Calculated properties

- initially clean Si(100)-p(2×2) (asymmetric dimers) with 5.1 Cl/nm² added, recoil ejection of Cl from the surface, single trajectory, topmost Cl bonded to 1 surface Si atom and given 5.105 eV of kinetic energy along the outward normal, 1.18 nm² supercell, T = 0 K: r2SCAN molecular dynamics magnetic moment from the spin density inside the Cl's atomic spheres at a simulation time of 10.13 fs 0.00 Bohr magnetons, magnetic moment from the spin density inside the Cl's atomic spheres at a simulation time of 22.49 fs 0.00 Bohr magnetons, magnetic moment from the spin density inside the Cl's atomic spheres at a simulation time of 37.92 fs 0.00 Bohr magnetons, magnetic moment from the spin density inside the Cl's atomic spheres at a simulation time of 58.24 fs 0.38 Bohr magnetons, magnetic moment from the spin density inside the Cl's atomic spheres at a simulation time of 82.09 fs 0.46 Bohr magnetons, magnetic moment from the spin density inside the Cl's atomic spheres at a simulation time of 113.89 fs 0.49 Bohr magnetons
- chlorine-terminated Si0.5Ge0.5 (100) in the 2×1 reconstruction with singly capped dimer atoms, recoil ejection of Cl from the surface, kick 25° from the outward normal at a random open azimuth to the Cl atom, which has 1 Cl-Ge bond to the surface and is outermost, 1.22 nm² cell at 0 K, one trajectory after a recoil of 4.577 eV: r2SCAN molecular dynamics magnetic moment from the spin density inside the Cl's atomic spheres at a simulation time of 12.35 fs 0.00 Bohr magnetons, magnetic moment from the spin density inside the Cl's atomic spheres at a simulation time of 27.36 fs 0.00 Bohr magnetons, magnetic moment from the spin density inside the Cl's atomic spheres at a simulation time of 45.75 fs 0.00 Bohr magnetons, magnetic moment from the spin density inside the Cl's atomic spheres at a simulation time of 72.04 fs 0.45 Bohr magnetons, magnetic moment from the spin density inside the Cl's atomic spheres at a simulation time of 102.73 fs 0.51 Bohr magnetons, magnetic moment from the spin density inside the Cl's atomic spheres at a simulation time of 142.47 fs 0.53 Bohr magnetons